Simulation summary

| Formula | Symmetry | Case | Functional | Remark | Result |
|---|---|---|---|---|---|
| LaAuZn2Si | C2 | Ge substituting for Si, 1 in 5 | DFT-r2SCAN | - | density of electronic states g(E) within roughly 0.4 eV on either side of the Fermi level 0.343 states/eV per atom |
| ScInTe2 | - | (10-10)-oriented film, about 11 Å thick (on the ordered crystal's own axes), with Au for the outermost In | DFT-HSE06 | - | theoretical E_gap 0.00 eV |
| Zr5Pb3P | P63/mcm, No. 193 | neutral Zr vacancy (17-fold site), 36-atom cell | HSEsol | - | density of electronic states g(E) within roughly 0.4 eV on either side of the Fermi level 0.466 states/eV per atom |
| RbYIn2I6 | R3, No. 146 | neutral I vacancy (2-fold site), 30-atom cell | DFT (LDA) | - | total magnetic moment per cell 0.999 Bohr magnetons; largest local magnetic moment (spin contribution) 0.310 Bohr magnetons |
| AuAg12Sn3 | Amm2, No. 38 | neutral Ag vacancy (site 2 of 7), 32-atom cell, from the pure elements | SevenNet-l3i5 (machine-learned potential) | - | E_form 0.29 eV |
| Zr2V3Al | R-3m, No. 166 | neutral Al vacancy, 24-atom cell | mBEEF | - | density of electronic states g(E) within roughly 0.4 eV on either side of the Fermi level 1.591 states/eV per atom |
| Pd3NiSb8(0001) slab | R-3, No. 148 | 7.4 Å film | DFT-PBEsol | - | WF 4.33 eV |
| HfAgZn(11-20) slab | P-6m2, No. 187 | 11.3 Å film | DFT (LDA) | doubtful: it includes the strain energy of another functional's geometry | surface energy per unit area 2.13 J/m^2 |
| Ti2CoZn | P4/mmm, No. 123 | Ni replacing Zn, 1 in 8 | r²SCAN+rVV10 | - | density of electronic states g(E) within roughly 0.4 eV on either side of the Fermi level 0.820 states/eV per atom; degree of spin polarisation around EF 41.63 %; total magnetic moment per cell 9.862 Bohr magnetons; largest local magnetic moment (spin contribution) 1.477 Bohr magnetons |
| GaB4As5(100) slab | Imm2, No. 44 | 3.5 Å film | DFT-PBEsol | - | surface energy per unit area 0.91 J/m^2 |
| Ta3W2Ru | P4/mmm | (110) surface, 9.0 Å film | PET-OMat-S (machine-learned potential) | - | surface energy per unit area 2.79 J/m^2 |
| YPtP(11-20) slab | P-6m2, No. 187 | 8.2 Å film | DFT (LDA) | doubtful: it includes the strain energy of another functional's geometry | surface energy per unit area 1.75 J/m^2 |
| B2 LaAg(110) slab | - | 13.3 Å film | r²SCAN+SOC | - | density of electronic states g(E) within roughly 0.2 eV on either side of the Fermi level 0.983 states/eV per atom |
| CsLaSnF6 | P321 | - | rSCAN | doubtful | hole conductivity effective mass (directional harmonic mean) 3.028 m0 |
| Y3Ru3Zn8 | C2/m, No. 12 | Au replacing Ru (8-fold site), 1 in 6 | DFT-PBEsol | - | density of electronic states g(E) within roughly 0.4 eV on either side of the Fermi level 0.637 states/eV per atom |
| La2AgCu(010) slab | Pmn21, No. 31 | 7.5 Å film | HSE12 | - | density of electronic states g(E) within roughly 0.2 eV on either side of the Fermi level 0.508 states/eV per atom |
| LaIr2B2N | I4/mmm | Rh substituting for Ir, 1 in 10 | DFT-PBEsol | - | density of electronic states g(E) within roughly 0.4 eV on either side of the Fermi level 0.200 states/eV per atom |
| cation-ordered rocksalt Li3NbO4 | - | Zn replacing Li, 1 in 12 | DFT-PBEsol | - | total magnetic moment per cell 1 Bohr magnetons; largest local magnetic moment (spin contribution) 0.257 Bohr magnetons |
| RbCdGeAs2 | P-1, No. 2 | neutral Xe interstitial, 40-atom cell, from the pure elements | DFT-HSE06 | doubtful: it includes the strain energy of another functional's geometry | E_form 2.88 eV |
| Sr2MgPd4Sb3 | P-4m2, No. 115 | neutral Sb vacancy (5-fold site), 30-atom cell, from the pure elements | DFT-HSE06 | doubtful: it includes the strain energy of another functional's geometry | E_form 2.61 eV |
| MgCd7SSe7 | P3m1, No. 156 | Ga replacing Cd (site 6 of 7), 1 in 21 | AM05 | - | theoretical maximum bandgap in the neighbourhood of the Fermi energy 0.485 eV; theoretical energy separation between the highest filled and lowest empty states 0.000 eV |
| Ti4Ni3Ag5Al4 | P-43m, No. 215 | - | EAM (force field) | - | Γ-point frequency of the computational cell's topmost phonon branch 263.1 cm-1; formation energy referenced to the Fm-3m phases of TiAg2Al and TiNi2Al 50.27 meV atom⁻¹ |
| ZrSi2O6 | C2/c, No. 15 | - | r²SCAN+rVV10 | - | heat of formation -3.27 eV per atom |
| UAsS(100) slab | P4/nmm, No. 129 | 3.8 Å film | HISS | - | largest local magnetic moment (spin contribution) 1.890 Bohr magnetons |